Computed values

corundum-type gallium oxide, Y dopant on a Ga site (YGa), zero net charge | PBEsol | Y–O interatomic distance (3 closest O neighbours): 2.11 angstrom | k_stretch(Y–O) for the 3 nearest O atoms: 10.9 eV/Å² | Y–O distance (4th to 6th nearest O atoms): 2.29 angstrom | k_stretch(Y–O) for the 4th–6th nearest O: 3.5 eV/Å²
m-hafnium oxide, Y dopant on a Hf site (YHf), q = -1 | HSE06 | interatomic distance r(Y–O) to the 5th closest O atom: 2.28 angstrom | k_stretch(Y–O) for the 5th nearest O: 3.1 eV/Å² | interatomic distance r(Y–O) to the 6th closest O atom: 2.31 angstrom | k_stretch(Y–O) for the 6th nearest O: 1.8 eV/Å² | interatomic distance r(Y–O) to the 7th closest O atom: 2.33 angstrom | k_stretch(Y–O) for the 7th nearest O: 1.9 eV/Å²